TS of H3O⁺-assisted aqueous acid hydrolysis of the Zr–O bond in the Zr(OH)3–OZr(OH)3 cluster model of ZrO2, 1 further explicit water, etchant at 1 mol/L, hydrolysis; at this point: Zr-O breaks by B3LYP-D4/C-PCM -> r(Zr–O_leaving) 3.061 Å, imaginary frequency (absolute value) 106 1/cm